First-principles data

SrPd4Si2 in P42/mnm, (001) surface, 7.5 Å film by HSE12s -> calculated band gap 0.00 eV
Cd3Hg2S4Te in Imm2, (100) surface, d_slab = 8.5 Å by HSE06 -> calculated band gap 1.56 eV